Computed values

At the r2SCAN+rVV10 on r2SCAN geometries level, cleavage through a sheet of Rh on Cu sites in the (111) plane of copper (space group Fm-3m, #225) (4.52 Rh atoms/nm² (1 per 4 primitive surface cells), charge-neutral supercell, cleaved between atomic layers 2.06 Å apart) (remark: the same calculation in r2SCAN missed its lab check) shows a change in relaxed ideal work of fracture per Rh atom (energy at the new surface minus that in the bulk, negative if embrittling) of 0.20 eV and a relative change in relaxed W_sep vs. the pure crystal of 3.9 %.